First-principles data

r²SCAN with semicore states run on low-density non-crystalline InGaZnO4 (mass density 5.24 g/cm³), O atom (bonded to 2 In and 1 Ga at 1.82 to 2.44 Å), sample 4, generated by quenching, no defect introduced (remark: such values missed their lab check; a learned potential made the glass) finished: ¹⁷O quadrupole coupling C_Q (eQV_zz/h) = 5.98 MHz